{"formula": "NbW6Mo5(0 0 1)", "sg": "Immm", "case": "6.7-Å-thick slab", "xc": "r2SCAN", "surface energy γ [J/m^2]": 3.41}
{"formula": "YGaCu2O4", "sg": "Imm2", "xc": "SOGGA11", "calculated Eg [eV]": 1.26}
{"formula": "Hf3Ta4NbC8", "sg": "Cm", "case": "O substituting for C (site 2 of 8), 1 in 24", "xc": "LDA", "density of states within about 0.4 eV of the Fermi energy [states/eV per atom]": 0.275}
{"formula": "CsUZrTe5", "sg": "Pmma", "xc": "LDA", "density of states within about 0.4 eV of the Fermi energy [states/eV per atom]": 1.039, "spin polarization ratio near the Fermi energy [%]": 69.03, "highest spin moment of any atom [Bohr magnetons]": 1.749}